With DFT-LDA, we obtain for IF3 (iodine trifluoride) [Cmc2_1] (remark: doubtful) a hole effective mass (harmonic mean over directions) of 1.204 mₑ.
Calculations on titanium hafnium niobium silicide (TiHf2NbSi4) [Pmmm] with GGA-PBE yield an electronic DOS in a window of about ±0.2 eV centered on the Fermi energy of 0.516 states/eV per atom.
With GGA-PBE, we obtain for ordered AlP0.4As0.4Sb0.2 [I-4m2] a hole effective mass (harmonic mean over directions) of 0.397 mₑ.
With GGA-PBE, we obtain for Sc2Ga2AlN5 [I4mm] (on the lattice of Sc2In2AlN5) a calculated lowest direct bandgap of 0.648 eV.